Calculated properties

* Sr<sub>2</sub>CuGa (space group P2<sub>1</sub>/m, #11): r2SCAN meta-GGA real part of the relative permittivity at 633 nm -3.9, imaginary part of the dielectric function at 633 nm 11
* Mg<sub>8</sub>Au<sub>2</sub>Sn (space group Cm, #8): r2SCAN meta-GGA real part of the relative permittivity at 633 nm -15, imaginary part of the dielectric function at 633 nm 29
* MgHfNi<sub>2</sub> (space group P4/mmm, #123): r2SCAN meta-GGA real part of the relative permittivity at 633 nm -0.25, imaginary part of the dielectric function at 633 nm 11
* Y<sub>8</sub>Te<sub>3</sub>Se<sub>3</sub>S (space group R-3m, #166): r²SCAN+rVV10 real part of the relative permittivity at 633 nm -3.3, imaginary part of the dielectric function at 633 nm 12
* ZrTi<sub>5</sub>Co<sub>4</sub> (space group P4/mmm, #123): r2SCAN meta-GGA real part of the relative permittivity at 633 nm 7.2, imaginary part of the dielectric function at 633 nm 21
* Nb2PdS5 (space group C2/m): r2SCAN meta-GGA real part of the relative permittivity at 633 nm 9.8, imaginary part of the dielectric function at 633 nm 5.9
* LaY2In (space group P4/mmm): r2SCAN meta-GGA real part of the relative permittivity at 633 nm 0.13, imaginary part of the dielectric function at 633 nm 19
* InGa<sub>2</sub>Ge<sub>2</sub> (space group I4/mmm, #139): r2SCAN meta-GGA real part of the relative permittivity at 633 nm -7.0, imaginary part of the dielectric function at 633 nm 45
* Mo<sub>4</sub>GaGeC<sub>2</sub> (space group P-6m2, #187): r2SCAN meta-GGA real part of the relative permittivity at 633 nm -3.8, imaginary part of the dielectric function at 633 nm 20
* Mg4Au5Sn (space group P4/mmm): r2SCAN meta-GGA real part of the relative permittivity at 633 nm -31, imaginary part of the dielectric function at 633 nm 18
* La<sub>2</sub>AuSb (space group Cmcm, #63): r²SCAN+rVV10 real part of the relative permittivity at 633 nm 5.4, imaginary part of the dielectric function at 633 nm 12
* Mg<sub>5</sub>Ga<sub>5</sub>Sn (space group P-6m2, #187): r2SCAN meta-GGA real part of the relative permittivity at 633 nm -35, imaginary part of the dielectric function at 633 nm 33
* HfVB<sub>3</sub> (space group Cmcm, #63): r2SCAN meta-GGA real part of the relative permittivity at 633 nm 2.4, imaginary part of the dielectric function at 633 nm 21
* NiRhSi (space group P4/nmm): r2SCAN meta-GGA real part of the relative permittivity at 633 nm 6.2, imaginary part of the dielectric function at 633 nm 17
* LaCo6Ge6 (space group P6/mmm): r2SCAN meta-GGA real part of the relative permittivity at 633 nm 6.2, imaginary part of the dielectric function at 633 nm 21
* YMg<sub>4</sub>Pd<sub>15</sub> (space group P4/mmm, #123): r2SCAN meta-GGA real part of the relative permittivity at 633 nm -2.1, imaginary part of the dielectric function at 633 nm 17
* MgIrB<sub>4</sub> (space group Pbam, #55): r2SCAN meta-GGA real part of the relative permittivity at 633 nm 13, imaginary part of the dielectric function at 633 nm 9.7
* Rh5Pt3 (space group P4/mmm): r2SCAN meta-GGA real part of the relative permittivity at 633 nm -30, imaginary part of the dielectric function at 633 nm 30
* L12 Cu3Al (space group Pm-3m): r2SCAN meta-GGA real part of the relative permittivity at 633 nm -9.2, imaginary part of the dielectric function at 633 nm 1.8
* Ca<sub>2</sub>MgBiN (space group P4/mmm, #123): r2SCAN meta-GGA real part of the relative permittivity at 633 nm 11, imaginary part of the dielectric function at 633 nm 3.9
* PaFeSi (space group Cmcm): r2SCAN meta-GGA real part of the relative permittivity at 633 nm 4.3, imaginary part of the dielectric function at 633 nm 26
* LaNiCu (space group C2/m, #12): r2SCAN meta-GGA real part of the relative permittivity at 633 nm -1.1, imaginary part of the dielectric function at 633 nm 21
* LaScPt<sub>2</sub> (space group Amm2, #38): r2SCAN meta-GGA real part of the relative permittivity at 633 nm 5.7, imaginary part of the dielectric function at 633 nm 15
* Ti<sub>3</sub>Au<sub>4</sub>Al (space group I4/mmm, #139): r2SCAN meta-GGA real part of the relative permittivity at 633 nm -2.0, imaginary part of the dielectric function at 633 nm 17